{"formula": "N on Si's site with added H near the interface of HfO2 on Si(001)", "case": "2.1 Å into the Si from interface 1, the upper (001) face of Si against HfO2", "xc": "HISS", "remark": "one site in one model; shallow levels aren't counted; includes a wider rearrangement of the stack; its depth differs with its charge", "equilibrium trap charge state with EF at Ev of Si [e]": 2, "equilibrium charge state at EF = EC in Si [e]": 0.00}